Simulation summary

Compound & Space group & System & Method & Remark & Result \\
\hline
Ge$_{4}$O$_{9}$Sr & P321 & Mg interstitial defect (Mg$_\text{i}$) & r2SCAN & with the framework broken & binding energy E$_{b}$ of one inserted Mg atom 1.38 eV \\
Ga$_{4}$Sb$_{2}$SnTe & I$\bar{4}$2m & Mg interstitial defect (Mg$_\text{i}$) & r2SCAN & with one Ga atom pushed out of its site & binding energy E$_{b}$ of one inserted Mg atom -0.99 eV; insertion voltage V$_{ins}$ (one Mg atom added) -0.49 V; effective volume of one added magnesium atom 26.6 Å³ \\
PdAs2O6 & P-31m & interstitial Mg & r2SCAN & - & binding energy E$_{b}$ of one inserted Mg atom 1.98 eV; insertion voltage V$_{ins}$ (one Mg atom added) 0.99 V; effective volume of one added magnesium atom 23.6 Å³; Δμ$_{tot}$ of the cell upon incorporation of a single Mg atom 2 μ_B \\
MoN$_{2}$Zn & P6$_{3}$mc & Mg interstitial defect (Mg$_\text{i}$) & r2SCAN & with the framework broken & binding energy E$_{b}$ of one inserted Mg atom -3.44 eV \\
wurtzite-derived BeN$_{2}$Si & - & Mg interstitial defect (Mg$_\text{i}$) & r2SCAN & with one Be atom pushed out of its site & binding energy E$_{b}$ of one inserted Mg atom -6.33 eV; insertion voltage V$_{ins}$ (one Mg atom added) -3.16 V; effective volume of one added magnesium atom 15.4 Å³ \\
HgCd4Te5 & R3m & interstitial Mg & r2SCAN+rVV10 & with one Hg atom pushed out of its site, with the framework broken & binding energy E$_{b}$ of one inserted Mg atom 0.37 eV \\
HfZr5C4 & C2/m & interstitial Mg & r2SCAN & - & binding energy E$_{b}$ of one inserted Mg atom -4.27 eV; insertion voltage V$_{ins}$ (one Mg atom added) -2.13 V; effective volume of one added magnesium atom 19.1 Å³; Δμ$_{tot}$ of the cell upon incorporation of a single Mg atom 0.00 μ_B \\
HfO$_{4}$Zr & P2$_{1}$/c & Mg interstitial defect (Mg$_\text{i}$) & r2SCAN & may include the filling of a band & binding energy E$_{b}$ of one inserted Mg atom -2.55 eV; insertion voltage V$_{ins}$ (one Mg atom added) -1.27 V \\
NaGaO2 & Pbca & interstitial Mg & r2SCAN & - & binding energy E$_{b}$ of one inserted Mg atom -1.61 eV; insertion voltage V$_{ins}$ (one Mg atom added) -0.81 V; effective volume of one added magnesium atom 19.2 Å³; Δμ$_{tot}$ of the cell upon incorporation of a single Mg atom 0.00 μ_B \\
Ga$_{2}$MoO$_{6}$ & P4$_{2}$/mnm & Mg interstitial defect (Mg$_\text{i}$) & r2SCAN & with one Ga atom pushed out of its site, with the framework broken & binding energy E$_{b}$ of one inserted Mg atom 3.60 eV \\
Sc2InN & P63/mmc & interstitial Mg & r2SCAN & - & binding energy E$_{b}$ of one inserted Mg atom -2.36 eV; insertion voltage V$_{ins}$ (one Mg atom added) -1.18 V; effective volume of one added magnesium atom 20.2 Å³; Δμ$_{tot}$ of the cell upon incorporation of a single Mg atom 0.00 μ_B \\
Nb$_{2}$Te$_{3}$ & C2/m & Mg interstitial defect (Mg$_\text{i}$) & r2SCAN+rVV10 & - & binding energy E$_{b}$ of one inserted Mg atom 0.37 eV; insertion voltage V$_{ins}$ (one Mg atom added) 0.18 V; effective volume of one added magnesium atom 62.3 Å³; Δμ$_{tot}$ of the cell upon incorporation of a single Mg atom 0.00 μ_B \\
Hf1 Nb1 O4 & I4$_1$md, #109 & Mg$_{\mathrm{i}}$ center & r2SCAN & with one Nb atom pushed out of its site, with the framework broken & binding energy E$_{b}$ of one inserted Mg atom 0.60 eV \\
distorted infinite-layer CaFeO$_{2}$ & - & Mg interstitial defect (Mg$_\text{i}$) & r2SCAN+U & with the framework broken & binding energy E$_{b}$ of one inserted Mg atom -3.27 eV \\
Mo5B3 & I4/mcm & interstitial Mg & r2SCAN & with one B atom pushed out of its site, with the framework broken & binding energy E$_{b}$ of one inserted Mg atom -4.75 eV \\
O$_{2}$SrZn & Pnma & Mg interstitial defect (Mg$_\text{i}$) & r2SCAN & with one Zn atom pushed out of its site, with the framework broken & binding energy E$_{b}$ of one inserted Mg atom -1.40 eV \\
O$_{9}$Sr$_{3}$W$_{2}$ & C2/c & Mg interstitial defect (Mg$_\text{i}$) & r2SCAN & may include the filling of a band, for that concentration alone & binding energy E$_{b}$ of one inserted Mg atom -0.10 eV \\
VP4 & C2/c & interstitial Mg & r2SCAN & - & binding energy E$_{b}$ of one inserted Mg atom -1.17 eV; insertion voltage V$_{ins}$ (one Mg atom added) -0.58 V; effective volume of one added magnesium atom 5.2 Å³; Δμ$_{tot}$ of the cell upon incorporation of a single Mg atom 0.64 μ_B \\
CrN$_{2}$ & P6$_{3}$/mmc & Mg interstitial defect (Mg$_\text{i}$) & r2SCAN & may include the filling of a band, with the framework broken & binding energy E$_{b}$ of one inserted Mg atom -6.37 eV \\
alpha-PbO2 & Pbcn & interstitial Mg & r2SCAN & - & binding energy E$_{b}$ of one inserted Mg atom 5.61 eV; insertion voltage V$_{ins}$ (one Mg atom added) 2.80 V; effective volume of one added magnesium atom 22.0 Å³; Δμ$_{tot}$ of the cell upon incorporation of a single Mg atom 0.00 μ_B \\
eta-carbide Al$_{2}$CNiTi$_{3}$ & - & Mg interstitial defect (Mg$_\text{i}$) & r2SCAN & - & binding energy E$_{b}$ of one inserted Mg atom -3.14 eV; insertion voltage V$_{ins}$ (one Mg atom added) -1.57 V; effective volume of one added magnesium atom 8.2 Å³; Δμ$_{tot}$ of the cell upon incorporation of a single Mg atom 0.00 μ_B \\
WC-type VN & P-6m2 & interstitial Mg & r2SCAN & with a doubt in its output & binding energy E$_{b}$ of one inserted Mg atom -9.92 eV \\
Al$_{2}$Pd$_{5}$Si & Pbam & Mg interstitial defect (Mg$_\text{i}$) & r2SCAN & with one Al atom pushed out of its site, with the framework broken & binding energy E$_{b}$ of one inserted Mg atom -1.32 eV \\
GeS$_{4}$Si & I$\bar{4}$ & Mg interstitial defect (Mg$_\text{i}$) & r2SCAN & with the framework broken & binding energy E$_{b}$ of one inserted Mg atom 0.56 eV \\
SeTe$_{2}$Zn$_{3}$ & Cc & Mg interstitial defect (Mg$_\text{i}$) & r2SCAN+rVV10 & may include the filling of a band & binding energy E$_{b}$ of one inserted Mg atom -3.08 eV; insertion voltage V$_{ins}$ (one Mg atom added) -1.54 V \\
CGa$_{2}$V$_{3}$ & P4$_{1}$32 & Mg interstitial defect (Mg$_\text{i}$) & r2SCAN & with one V atom pushed out of its site, with the framework broken & binding energy E$_{b}$ of one inserted Mg atom -6.74 eV \\
F$_{2}$Fe$_{2}$OSe$_{2}$Sr$_{2}$ & I4/mmm & Mg interstitial defect (Mg$_\text{i}$) & r2SCAN & with one Fe atom pushed out of its site, with the framework broken & binding energy E$_{b}$ of one inserted Mg atom -0.28 eV \\
InN & F-43m & interstitial Mg & r2SCAN & - & binding energy E$_{b}$ of one inserted Mg atom -0.74 eV; insertion voltage V$_{ins}$ (one Mg atom added) -0.37 V; effective volume of one added magnesium atom 18.3 Å³; Δμ$_{tot}$ of the cell upon incorporation of a single Mg atom 0.00 μ_B \\